Simulation summary

We ran derived from AMSET without the carriers' screening of phonons (r²SCAN's bands fitted to HSE06's, with spin-orbit coupling), and from the phonons' Boltzmann equation (r²SCAN+rVV10) on Ag3TaTe4 in P-43m (temperature: 900, bands: hse06, carriers: electrons, doping: 19) and found that its n-type zT_max at 900 K with κ_lat extrapolated from 300 K is 1.50.
When Ga2MoO6 in P4_2/mnm is calculated with derived from AMSET without the carriers' screening of phonons (r²SCAN's bands fitted to HSE06's, with spin-orbit coupling), and from the phonons' Boltzmann equation (r²SCAN), the n-type zT_max at 900 K with κ_lat extrapolated from 300 K is 0.11.
We ran derived from AMSET without the carriers' screening of phonons (r²SCAN's bands fitted to HSE06's, with spin-orbit coupling), and from the phonons' Boltzmann equation (r²SCAN) on Bi4O8TeY2 in P4/mmm (temperature: 300) and found that its n-type zT_max at 900 K with κ_lat extrapolated from 300 K is 0.19.
We ran derived from AMSET without the carriers' screening of phonons (r²SCAN's bands fitted to HSE06's, with spin-orbit coupling), and from the phonons' Boltzmann equation (r²SCAN) on 2H-gallium(III) phosphide (temperature: 300) and found that its n-type zT_max at 900 K with κ_lat extrapolated from 300 K is 0.37.
When LiMoO2 in F-43m is calculated with derived from AMSET without the carriers' screening of phonons (r²SCAN's bands fitted to HSE06's, with spin-orbit coupling), and from the phonons' Boltzmann equation (r²SCAN), the n-type zT_max at 900 K with κ_lat extrapolated from 300 K is 0.13.
When Cu2O2Pb in C2/c (temperature: 300) is calculated with derived from AMSET without the carriers' screening of phonons (r²SCAN's bands fitted to HSE06's, with spin-orbit coupling), and from the phonons' Boltzmann equation (r²SCAN+U), the n-type zT_max at 900 K with κ_lat extrapolated from 300 K is 0.4.
When Cu3TaTe4 (copper tantalum telluride) in P-43m (temperature: 300) is calculated with derived from AMSET without the carriers' screening of phonons (r²SCAN's bands fitted to HSE06's, with spin-orbit coupling), and from the phonons' Boltzmann equation (r²SCAN), the n-type zT_max at 900 K with κ_lat extrapolated from 300 K is 1.60.
When BaLa2S5Zn in I4/mcm is calculated with derived from AMSET without the carriers' screening of phonons (r²SCAN's bands fitted to HSE06's, with spin-orbit coupling), and from the phonons' Boltzmann equation (r²SCAN), the n-type zT_max at 900 K with κ_lat extrapolated from 300 K is 0.31.